First-principles data

r2SCAN run on LiLaPu2N4 [Cmcm] finished: Pu-site μ_spin magnitude (incl. SOC) = 3.40 μB